DFT results

We ran DFT (r2SCAN) on a Ga atom (with a share of the trapped electrons; neighbours O at 1.88, 1.95 and 1.97 Å; nearest metal In at 2.91 Å; 1.35 Å from the defect) at an O vacancy with one H 2.6 Å away (charge -1; as H on metal; the missing O was bonded to 1 In and 2 Ga; the metals nearest to the vacant site are Ga at 1.4 Å, In at 1.9 Å, Ga at 2.1 Å, Zn at 3.1 Å and Ga at 3.4 Å) in amorphous 1:4:1 indium-gallium-zinc oxide (remark: not checked against measurements; a learned potential made the glass; metals trap two of the electrons, and in HSE06 such forms are almost never as stable as charge +1; without the cell's charged background, about 0.2 eV higher per unit of positive charge; with the core hole its sign may differ) and found that its Ga 1s binding energy shift in the initial-state approximation, relative to the Ga mean in the pristine film is -0.05 eV and its Ga 1s binding energy shift without final-state effects, relative to the same atom in the absence of the defect is -0.14 eV.
When the reaction SiCl3* → SiCl2* + Cl* (decomposition of an adsorbed fragment; the group's Cl moves to a surface Si atom that is two bonds from its site, and its Si atom bonds to a surface Ge atom that is two bonds from its site) at the two atoms of one dimer (Si-SiCl3 and Si-Cl) on Si$_{0.5}$Ge$_{0.5}$(001)-(2×1) at the Si in-plane lattice parameter (ε = −2.0%), otherwise clean (2.36 nm² cell) is calculated with r2SCAN+rVV10 (remark: not checked against measurements; a state with two lone dangling bonds may have a lower, spin-polarized form; one random arrangement of the alloy), the reaction energy ΔE is -0.08 eV.
We ran non-spin-polarized r2SCAN+rVV10//rev-vdW-DF2 on SiCl* dissociation to Cl* and Si* on the Rh(100) surface (remark: the same calculation in rev-vdW-DF2 missed its lab check; these minima needn't be the lowest) and found that its forward reaction barrier relative to the local minimum directly before the TS is 0.812 eV and its barrier of the reverse reaction from the nearest minimum on the product side of the transition state is 1.106 eV.
When the reaction O-H* + TiCp(NMe2)3 → O-Ti(NMe2)3* + CpH (first ligand exchange) on hydroxylated anatase TiO2(001), with 4.7 terminal OH per nm² (1.28 nm² cell) is calculated with HSE06-D3(BJ)//r2SCAN+rVV10 (remark: not checked against measurements; charge probably enters the slab's conduction band, so it's sensitive to the k-mesh and method), the adsorption energy prior to reaction, negative for binding is -0.84 eV.